Computed values

1. NbTaN2 (Pmm2): LAK theoretical energy band gap 0.00 eV
2. AgTlBi2O7 (I-4m2), at 2.5 GPa: CHGNet 0.3.0 (machine-learned potential) volume 15.1 Å³/atom
3. HgSbSeS2, atomically thin sheet: GGA-PBEsol length of lattice vector a 6.475 angstrom, b-axis length 6.523 angstrom, average nearest-neighbor distance ⟨dNN⟩ 2.415 angstrom, thickness d from the bottommost to the topmost atom 5.308 angstrom, shortest S nearest-neighbour distance 2.364 angstrom, longest S–neighbour distance in the first coordination sphere 2.711 angstrom
4. Hf2ZrNbO8 (Pmm2), ε_biax = +1.2% in the (010) plane: DFT-LDA longest Hf–neighbour distance in the first coordination sphere 2.354 angstrom, relative change in the (010) interplanar spacing -0.907 %
5. MoNi (P-6m2): PET-OMat-S (machine-learned potential) (remark: doubtful: the cell is unstable against strain in DFT) stiffness matrix element C11 236.9 GPa, stiffness matrix element C12 259.6 GPa, stiffness matrix element C13 167.6 GPa, stiffness matrix element C33 344.8 GPa, stiffness matrix element C44 89.22 GPa
6. CdI2, atomically thin sheet: DFT-LDA theoretical lowest direct bandgap 2.557 eV
7. ZrWC2 (Pmm2): revTPSS average DOS within approximately ±0.2 eV of the Fermi level 0.777 states/eV per atom, average Fermi velocity 2.917 10⁵ m/s
8. BaPbFeBiO6 (F-43m): rVV10+U (remark: doubtful) average DOS within approximately ±0.2 eV of the Fermi level 0.199 states/eV per atom, spin polarization near EF 29.27 %